Simulation summary

cesium cadmium tribromide (CsCdBr₃) [P6₃/mmc], substitutional indium impurity at the cadmium site, sublattice concentration 1/6 / r²SCAN / lattice constant a 7.768 Å / lattice constant c 6.817 Å / mean distance from the doped site to its 6 nearest neighbours 2.897 Å / change in volume per atom 1.197 %
cubic Laves phase CaNi₂, substitutional manganese impurity at the nickel site, 6.25% Mn doping / GGA-PBEsol / density of states within about 0.4 eV of the Fermi level 0.773 states/eV per atom / spin polarisation near the Fermi level -4.53 % / net spin moment of the cell 3.665 μB / largest spin moment on one atom 3.112 μB
TiNbO₄ [Cmmm] / GGA-PBE (remark: doubtful: it includes the strain energy of another functional's geometry) / formation energy -2.75 eV/atom
InAlN₂ [Cm] / SevenNet-l3i5+D3(BJ) (machine-learned potential) / volume 12.9 Å³/atom